Fe₃Pd₈ (space group C2/m), (112)-oriented surface / r²SCAN / work function: 4.7 eV
TiTe3 (space group P21/m), (100) surface / r2SCAN+rVV10 / work function: 4.6 eV
TiNiGe (space group Pnma), (101)-oriented surface, NSP calculation / r²SCAN / work function: 4.1 eV
ThMgC (space group P4/nmm), (111) surface / r²SCAN / work function: 2.7 eV